Calculated properties

Compound	Space group	Case	Method	Remark	Result	measured
Fe3Pt2Ni3	Pmmm	(010) in-plane biaxial strain of -1%	PBE	-	net magnetization 1.40 Bohr magnetons per atom	-
L10 PtZn	P4/mmm	-	MS2	-	DOS within ~0.2 eV of E_F 0.220 states/eV per atom; average electron speed at the Fermi level 11.81 10⁵ m/s	-
GeSiO4	C2	at 3 GPa	PBE	-	calculated E_gap 4.28 eV	-
ordered Sn0.5Si0.5O2	Pmma	P = 6 GPa	r2SCAN	doubtful	hole eff. mass (directional harmonic avg.) 1.550 mₑ	-
Sb2POCl	P4/nmm	-	r2SCAN	-	DOS within ~0.2 eV of E_F 0.167 states/eV per atom	-
PdIn	Pm-3m	-	PBE	-	bulk elastic modulus 112 GPa	-
Zn6AlSn	R-3m	-	PET-OMAD-S (machine-learned potential)	-	second-order elastic constant C11 91.04 GPa; second-order elastic constant C12 80.50 GPa; second-order elastic constant C13 44.36 GPa; second-order elastic constant C33 87.15 GPa; second-order elastic constant C44 5.16 GPa	-
ordered Ga0.75Al0.25N	P3m1	-	GFN1-xTB (tight binding)	without LO-TO splitting	ω_max(Γ) 521 cm^-1	-
Te3MoO12	R-3	(0001) in-plane biaxial strain of +1%	optB88-vdW	-	E(ε) − E(0) 1.181 meV atom⁻¹; mean in-plane stress σ_∥ (positive = tensile) 1.370 GPa	-
Sc2Ge2Te5	P-3m1	+1.2% biaxial strain in the (0001) plane	rev-vdW-DF2	-	calculated E_gap 0.73 eV	-
HgPbO3	R32	+1% biaxial strain in the (0001) plane	PBE	-	E(ε) − E(0) 1.708 meV atom⁻¹; mean in-plane stress σ_∥ (positive = tensile) 1.961 GPa	-
manganese chromite	I41/amd	-	r2SCAN	-	net magnetization 0.00 Bohr magnetons per atom	MnCr2O4 (spinel, Fd-3m): saturation moment per atom 0.171 μB (4 K)
ZrTa2	I4/mmm	ε_[001] = -1.5%, uniaxial	PBE	-	DOS within ~0.2 eV of E_F 1.299 states/eV per atom; average electron speed at the Fermi level 3.635 10⁵ m/s; E(ε) − E(0) 1.685 meV atom⁻¹; longitudinal stress in uniaxial tension (+) or compression (−) -2.019 GPa	-
ThZn4C4	I4/m	keeping the ThAl4C4 lattice	PBEsol	-	DOS within ~0.2 eV of E_F 0.730 states/eV per atom; second-order elastic constant C11 181.2 GPa; second-order elastic constant C12 136.1 GPa; second-order elastic constant C13 129.4 GPa; second-order elastic constant C33 253.6 GPa; second-order elastic constant C44 11.41 GPa	-
YBaCuFeO5	P4mm	(001) in-plane biaxial strain of -1.2%	CHGNet 0.3.0 (machine-learned potential)	-	E(ε) − E(0) 3.055 meV atom⁻¹; mean in-plane stress σ_∥ (positive = tensile) -2.995 GPa	-
TaSiAs	P4/nmm	(001) in-plane biaxial strain of -0.5%	PBEsol	-	unit-cell edge length a 3.464 Å; unit-cell edge length c 7.879 Å; ρ 9.974 g cm⁻³; mean NN distance 2.590 Å; shortest bond length from Ta to its first coordination sphere 2.650 Å; maximum first-shell Ta–neighbour separation r_max 2.800 Å	unstrained TaSiAs (tetragonal, P4/nmm): a = 3.499, c = 7.857 Å
NbSSe	P-6m2	ε_[0001] = +3%, uniaxial	PBE+D3(BJ)	doubtful	DOS within ~0.4 eV of E_F 0.694 states/eV per atom	-
PbCdTe2	P3m1	-	HSE06	-	calculated smallest direct gap 1.942 eV	-
Y3Co13Si2	P6/mmm	-	PBE	-	unit-cell edge length a 5.029 Å; unit-cell edge length c 11.31 Å	-
manganese sulfide	Cmc21	ε_[001] = +0.5%, uniaxial	PBEsol	-	unit-cell edge length a 3.809 Å; b-axis length 6.400 Å; unit-cell edge length c 6.353 Å; ρ 3.731 g cm⁻³; mean NN distance 2.315 Å; shortest bond length from Mn to its first coordination sphere 2.315 Å	unstrained MnS (cubic): density 3.99 g/cm³ (298 K)
strontium peroxide	I4/mmm	-	PBEsol	-	formation energy per atom -2.00 eV/atom	formation enthalpy -153.6 kcal/mol (298 K)
Li2NF	P-6m2	-	PBEsol	-	mean atomic volume 8.8 Å^3/atom	-
MgHgH3F	Amm2	P = 8 GPa	MACE-MPA-0 (machine-learned potential)	-	mean atomic volume 10.9 Å^3/atom	-
KLaZr2O6	P4/mmm	-	PBE	-	calculated smallest direct gap 3.201 eV	-